Computed values

## gaseous c-C4H7F, name: fluorocyclobutane
ωB97M-V//ωB97X-D3(BJ) results
change in the cation's energy on relaxing from the neutral's geometry: -1.17 eV

## gaseous Ni(PF3)4, name: tetrakis(trifluorophosphine)nickel
ωB97M-V//ωB97X-D3(BJ) results
change in the cation's energy on relaxing from the neutral's geometry: -1.08 eV

## gaseous SnCl2(NH2), name: amidodichlorotin
ωB97M-V//ωB97X-D3(BJ) results
change in the cation's energy on relaxing from the neutral's geometry: -0.93 eV
change in the anion's energy on relaxing from the neutral's geometry: -0.81 eV

## gaseous InH3(C2H4), name: (ethylene)trihydridoindium
ωB97M-V//ωB97X-D3(BJ) results
change in the cation's energy on relaxing from the neutral's geometry (the cation is rearranged): -2.69 eV

## gaseous AsPhCl2, name: dichloro(phenyl)arsine
ωB97M-V//ωB97X-D3(BJ) results
change in the cation's energy on relaxing from the neutral's geometry: -0.43 eV
change in the anion's energy on relaxing from the neutral's geometry: -1.41 eV

## gaseous AsOCl3, name: trichlorooxoarsenic
ωB97M-V//ωB97X-D3(BJ) results
change in the cation's energy on relaxing from the neutral's geometry: -0.72 eV
change in the anion's energy on relaxing from the neutral's geometry: -1.34 eV

## gaseous AlMe2(StBu), name: (tert-butanethiolato)dimethylaluminium
ωB97M-V//ωB97X-D3(BJ) results
change in the cation's energy on relaxing from the neutral's geometry: -0.52 eV

## gaseous BMe2(CH2tBu), name: dimethyl(neopentyl)borane
ωB97M-V//ωB97X-D3(BJ) results
change in the cation's energy on relaxing from the neutral's geometry: -0.89 eV

## gaseous C2HF3, name: trifluoroethylene
ωB97M-V//ωB97X-D3(BJ) results
change in the cation's energy on relaxing from the neutral's geometry: -0.53 eV

## gaseous BCl3(PMe3), name: trichloro(trimethylphosphine)boron
ωB97M-V//ωB97X-D3(BJ) results
change in the cation's energy on relaxing from the neutral's geometry (the cation is in loosely held pieces): -0.85 eV

## gaseous Ti(MeCp)F3, name: trifluoro(methylcyclopentadienyl)titanium
ωB97M-V//ωB97X-D3(BJ) results
change in the cation's energy on relaxing from the neutral's geometry: -0.48 eV
change in the anion's energy on relaxing from the neutral's geometry: -0.75 eV

## gaseous Mo(CF3)Cl5, name: pentachloro(trifluoromethyl)molybdenum
ωB97M-V//ωB97X-D3(BJ) results
change in the cation's energy on relaxing from the neutral's geometry (the cation is rearranged): -3.48 eV
change in the anion's energy on relaxing from the neutral's geometry: -0.30 eV

## gaseous VOBr, name: bromooxovanadium
ωB97M-V//ωB97X-D3(BJ) results
change in the cation's energy on relaxing from the neutral's geometry: -0.60 eV
change in the anion's energy on relaxing from the neutral's geometry: -0.14 eV

## gaseous SnI3, name: tin triiodide
ωB97M-V//ωB97X-D3(BJ) results
change in the cation's energy on relaxing from the neutral's geometry: -0.71 eV
change in the anion's energy on relaxing from the neutral's geometry: -0.75 eV

## gaseous Cu(nacnac)(PH3), name: (N,N'-dimethyl-2,4-pentanediiminato)(phosphine)copper
ωB97M-V//ωB97X-D3(BJ) results
change in the cation's energy on relaxing from the neutral's geometry: -0.12 eV

## gaseous SnClI2, name: chlorodiiodotin
ωB97M-V//ωB97X-D3(BJ) results
change in the cation's energy on relaxing from the neutral's geometry: -0.77 eV
change in the anion's energy on relaxing from the neutral's geometry: -0.75 eV